DFT results

Formula & Space group & Case & Theory & Remark & Result \\
\hline
ZnHgSi$_2$O$_6$ & R3, No. 146 & - & HSE12+SOC & - & calculated direct band gap 4.306 eV; hole effective mass (harmonic mean over directions) 1.660 mₑ \\
Ba$_3$Cr$_2$S$_6$ & I4/mmm, No. 139 & - & optB88-vdW & - & average DOS within approximately ±0.4 eV of the Fermi level 0.320 states/eV per atom; spin polarisation in the vicinity of the Fermi level 80.80 %; highest spin magnetic moment among all atomic sites 2.807 Bohr magnetons \\
CuIn & P6/mmm & - & r2SCAN & - & volume 18 A^3/atom \\
CsLiSeO$_4$ & F$\bar{4}$3m, No. 216 & - & MACE-MPA-0+D3(BJ) (machine-learned potential) & - & K$_0$ 31 GPa \\
SrInS$_2$Cl & C2/m, No. 12 & - & PBEsol & - & formation energy -1.4 eV/atom \\
BN & P-6m2 & +1.5% uniaxial strain along [0001], other dimensions held & vdW-DF-cx & - & ΔE vs. the undeformed cell 0.298 meV atom⁻¹; uniaxial stress (tension positive) 0.701 GPa \\
monoclinic InGaAl₄N₂As₄ & Cm & - & AM05 & doubtful: it includes the strain energy of another functional's geometry & formation energy -0.3 eV/atom \\
Cs$_3$KH$_4$ & Cmmm, No. 65 & - & OFR2 & - & formation energy -0.2 eV/atom \\
BaCaRh$_2$Ge$_2$ & P4mm, No. 99 & - & PET-OMat-S (machine-learned potential) & - & K$_0$ 44 GPa \\
Ir$_7$Ga & Fm$\bar{3}$m, No. 225 & - & HSEsol & - & calculated E$_{gap}$ 0.0 eV \\
Hg2Pd3 & C2/m & on the lattice of Hg2Ag3 & PBEsol & without LO-TO splitting & highest phonon wavenumber at q = 0 (without LO–TO splitting) 131 1/cm \\
Pd$_3$Al & Immm, No. 71 & - & r²SCAN-L & - & average DOS within approximately ±0.4 eV of the Fermi level 0.553 states/eV per atom \\
Te$_2$Se & P6$_3$mc, No. 186 & uniaxial [1$\bar{1}$00] strain of +1% & rVV10 & - & calculated E$_{gap}$ 0.2 eV \\
InGa$_3$PAs$_3$ & Pmm2, No. 25 & - & r2SCAN & - & volume 23 A^3/atom \\
Nb$_2$AlC & R$\bar{3}$m, No. 166 & - & HSE06 & - & volume 15 A^3/atom \\
La$_4$S$_2$TeSeH$_4$ & C2/m, No. 12 & biaxially strained by +0.8% in the (001) plane & PBEsol & - & volume 19 A^3/atom \\
In2Ga3P3Te2Se & Pmm2 & - & PBEsol & - & polycrystalline transverse sound velocity 2.367 km s⁻¹; Debye temperature from elastic wave velocities 267.2 K \\
YAlN$_2$ & P2/m, No. 10 & - & r2SCAN & - & volume 12 A^3/atom \\
LiO$_2$ & Immm, No. 71 & - & r2SCAN & - & calculated E$_{gap}$ 0.0 eV \\
zinc blende MgSe & F$\bar{4}$3m, No. 216 & - & r²SCAN+D3(BJ) & without LO-TO splitting & highest phonon wavenumber at q = 0 (without LO–TO splitting) 279 1/cm \\
ZrTi$_4$C$_5$ & I4/m, No. 87 & - & MS-PBEl & - & average DOS within approximately ±0.2 eV of the Fermi level 0.133 states/eV per atom \\
Ca$_3$Al$_4$Ga$_2$ & P$\bar{6}$2m, No. 189 & - & SCAN+rVV10 & - & volume 21 A^3/atom \\
Mg$_3$Y$_6$Cu$_2$Ni & Cmmm, No. 65 & biaxially strained by -1% in the (010) plane & r2SCAN & without LO-TO splitting & highest phonon wavenumber at q = 0 (without LO–TO splitting) 228 1/cm \\
NaAgS & F$\bar{4}$3m, No. 216 & - & PBEsol & - & G$_{VRH}$ 20.47 GPa; VRH-averaged elastic modulus E 54.09 GPa; elastic tensor component C$_{11}$ 80.83 GPa; elastic tensor component C$_{12}$ 35.18 GPa; elastic tensor component C$_{44}$ 19.04 GPa \\